r2SCAN run on PdRuTe4 (P21/c) finished: Pd 4d orbital occupancy per atom = 9.2, centre of gravity of the occupied Pd 4d states with respect to the Fermi energy = -3.51 eV, Ru 4d orbital occupancy per atom = 7.5, centre of gravity of the occupied Ru 4d states with respect to the Fermi energy = -2.56 eV, Te 5s orbital occupancy per atom = 1.8, centre of gravity of the occupied Te 5s states with respect to the Fermi energy = -12.13 eV
r2SCAN run on NaTcO(PO4) (C2/c) finished: c-axis hole effective mass = 0.35 mₑ, mh* (⊥ bc plane) = 32 mₑ, b-axis hole effective mass = 41 mₑ
r2SCAN+U run on triclinic KFeAs2O7 (P-1, triclinic) finished: net spin moment = 0.00 μB/atom
r2SCAN run on orthorhombic Ca2Pd2Pt6P (Amm2, orthorhombic) finished: average interband contribution to Im(ε) in the 800–2500 nm range = 44
r2SCAN run on monoclinic Ra2NbF8 (Cm, monoclinic) finished: MFA critical temperature Tc = 34 K, Weiss temperature = -34 K, magnon band width = 18 meV, maximum magnon velocity = 11 km/s
r2SCAN run on tetragonal Ca5AgAu4 (P4/mmm, tetragonal) finished: Ag 4d orbital occupancy per atom = 9.9, centre of gravity of the occupied Ag 4d states with respect to the Fermi energy = -5.06 eV, Au 5d orbital occupancy per atom = 9.9, centre of gravity of the occupied Au 5d states with respect to the Fermi energy = -4.74 eV
r2SCAN shifted to the HSE06 gap run on cubic Ba2PaIrO6 (Fm-3m, cubic) finished: threshold energy for direct absorption of 10 per micrometer = 3.86 eV, α_direct at λ = 589 nm = 0.00 per μm, η_max of an ideal 0.5 μm thick solar cell (direct transitions only) = 1.3 %
r2SCAN run on orthorhombic Hf3ZnO (Cmcm, orthorhombic) finished: product of resistivity and electron mean free path along the least favourable axis = 41.8 ×10⁻¹⁶ Ω m²
r2SCAN run on tetragonal ZnIn2Ga (P4/mmm, tetragonal) finished: heat of formation = 0.12 eV/atom
r2SCAN run on α-copper(II) niobate finished: elastic shear modulus = 59.3 GPa, E = 153 GPa, Poisson ratio = 0.29, density ρ = 5.58 g/cm^3, bulk modulus B = 115 GPa, universal anisotropy index (5G_V/GR + KV/KR − 6) = 0.48; vs experimental value: CuNb2O6 (phase not stated): density = 5.6 g/cm³
r2SCAN+rVV10 run on monoclinic HgSn4Br8 (C2/m, monoclinic) finished: distance to the convex hull = 65 meV per atom, E_coh = 2.74 eV/atom, density ρ = 4.89 g/cm^3, E_form (SOC) = -0.686 eV/atom
r2SCAN+rVV10 run on trigonal TiMoTe3F (P3m1, trigonal) finished: average partial charge on titanium by Bader partitioning = 1.50 e, average partial charge on molybdenum by Bader partitioning = 0.65 e, average partial charge on tellurium by Bader partitioning = -0.43 e, average partial charge on fluorine by Bader partitioning = -0.86 e